monoclinic ZrSi₅C₂Ge₄ in Cm by PET-OMat-S (machine-learned potential) -> volume 18.6 Å³ per atom
tetragonal ordered Ga₀.₅Al₀.₅Sb in P4̄m2 by PBEsol+D3(BJ) -> volume 27.9 Å³ per atom
Ta3As5 in Pmmm, at 4 GPa by GGA-PBE -> volume 16.8 Å³ per atom
orthorhombic Ga₃Al₃NAs₅ in Pmm2, +0.8% (001) biaxial strain by MACE-MPA-0 (machine-learned potential) -> volume 21.5 Å³ per atom